Computed values

Mg7Cd24BeTe32 in Fmm2 / HSEsol / formation enthalpy: -0.64 eV/atom
Y2Fe2Co15 in R-3m / r²SCAN / formation enthalpy: -0.09 eV/atom
Sr2P2S6 in P21/c / r²SCAN / formation enthalpy: -1.33 eV/atom
Mg₅Ag₃ in Im3̄m / r²SCAN / formation enthalpy: -0.14 eV/atom
YU2O7 in R-3m / r²SCAN / formation enthalpy: -3.55 eV/atom
MgSnAsP in Cc / r²SCAN / formation enthalpy: -0.41 eV/atom
Sc8ZrN6 in R-3 / r²SCAN+rVV10 / formation enthalpy: -1.79 eV/atom
Ca₁₁Si₉As₁₆ in P1 / HSE06 / formation enthalpy: -0.80 eV/atom